1. clean Co(0001), reaction CoCp(CO)2 → Co(C5H5)(CO)* + CO* (CoCp(CO)2 = dicarbonyl(cyclopentadienyl)cobalt) at a full inhibitor layer of aniline (bound by aniline → C6H6N* + ½ H2; 2.0 per nm²), 1.47 nm² cell: r2SCAN+rVV10 (remark: the inhibitors move aside, over an unknown barrier) reacting Co-C distance at the transition state (shorter of two) 1.88 angstrom, transition-state Co-C distance of the reacting pairs, longer of the two 2.33 angstrom, reacting Co-Co distance at the TS 2.40 angstrom
2. bare Cu(111), reaction CoCp(CO)2 → Co(C5H5)(CO)* + CO* (CoCp(CO)2 = dicarbonyl(cyclopentadienyl)cobalt) at a full inhibitor layer of acetylacetone (enol) (bound by Hacac → C5H7O2* + ½ H2; 2.7 per nm²), less one molecule per cell,, 1.48 nm² cell: r2SCAN+rVV10 (remark: an unconfirmed saddle; the inhibitors move aside, over an unknown barrier) Co–C distance of the forming or breaking bond in the activated complex 2.39 angstrom, Co–Cu distance of the forming or breaking bond in the activated complex 2.51 angstrom, C–Cu distance of the forming or breaking bond in the activated complex 1.95 angstrom